Within LDA, an As substitutional on S (AsS) (site 3 of 4) in Mo3ReS8 (Pmm2) (doped with 3.12% arsenic) (remark: doubtful: the average over energy may be far from the value at the Fermi level itself, and can even change the other way) is found to have a D(E) averaged from about 0.4 eV below to about 0.4 eV above EF of 0.250 states/eV per atom.
Bi substituting for Ta in TaMoS3Te (P3m1) (1 in 4) was studied in PBE+D3(BJ), where its D(E) averaged from about 0.4 eV below to about 0.4 eV above EF equals 0.231 states/eV per atom.
Within LDA, Cu substituting for Li in beta-LiAl (Fd-3m) (1 in 16) is found to have a D(E) averaged from about 0.4 eV below to about 0.4 eV above EF of 0.179 states/eV per atom.
A N substitutional on C (NC) (site 2 of 6) in TiTa7Al2C6 (P3m1) (doped with 16.7% nitrogen) was studied in LDA, where its D(E) averaged from about 0.4 eV below to about 0.4 eV above EF equals 0.354 states/eV per atom.